## CH3C(O)2CHC(CH2)O adsorbed on Mo(111)
rev-vdW-DF2 results
Bader net charge Q_ads: -2.17 e
ΔWF on adsorption, 1.2 nm² per adsorbate: -0.14 eV
highest harmonic vibrational frequency of the adsorbate: 3077 1/cm

## zinc-blende SiGe, Pd at the Si position (Pd_Si), alloy with ordered site occupancy, spin-only moment 1 μ_B at charge state +1, 0 μ_B at charge state 0
HSE06 results
remark: the same atoms are lower as another defect; the spin is unsure; such barriers missed their lab check, and real ones can be far lower
Marcus-theory energy barrier to electron capture, initial charge +1: 1.06 eV
non-radiative hole-capture barrier by Marcus theory, starting from charge state 0: 0.02 eV

## third transition state in the aqueous cleavage of the Sn-O bond of Sn(CH3)(OH)2-OSn(OH)2CH3 (a cluster model of a tin-oxo resist) by oxalic acid, 3 further explicit waters, etchant at 1 mol/L, a path on which the metal first binds the new group; at this point: 2 H transfers
B3LYP-D4/C-PCM results
Sn–O(leaving group) distance: 2.074 Å
imaginary frequency (absolute value): 467 1/cm

## the gas-phase dissociative electron attachment e⁻ + Rh(allyl)(CO)2 → Rh(CO)2 + allyl⁻
ωB97M-V//ωB97X-D3(BJ) results
remark: not checked against measurements
thermodynamic threshold (T = 0 K): 2.77 eV

## t-ZrO₂, P at the Zr position (P_Zr)
DD-RSH-CAM results
remark: this method missed its lab check
highest stable charge q: 1 e
lowest stable net charge: -1 e

## (111)-oriented CaF₂ surface, reaction Ca* + F* + Hacac(g) → Ca(acac)* + HF(g) at a top Ca atom (originally bonded to 7 F), 1.52 nm^2 surface supercell
RPBE//r2SCAN+rVV10 results
remark: not checked against measurements
reaction energy of the ligand uptake step: 1.05 eV

## bare Al(111), surface Al atom (bonded to 6 Al, and to Br of the adsorbate; 0.3 Å above the adsorbate-free surface's top heavy atom) beside reacted HBr (split into Br (on Al) and H (on Al)), coverage 0.91 per nm²
r2SCAN on r2SCAN+rVV10 geometries results
remark: other products may be lower
ground-state QTAIM charge of Al: 0.73 e
Bader charge on core-ionised Al, counting the hole's positive charge: -0.53 e

## fluorinated anatase TiO₂ (101) slab with 10.3 F atoms per square nanometre, reaction Ti(hfac)3* + F* + Hhfac(g) → Ti(hfac)4* + HF(g) at a top Ti atom (originally bonded to 4 O and 2 F), 1.16 nm^2 surface supercell
RPBE//r2SCAN+rVV10 results
remark: not checked against measurements; a state may be metastable; crowded by its periodic images
reaction energy of the ligand uptake step: 2.53 eV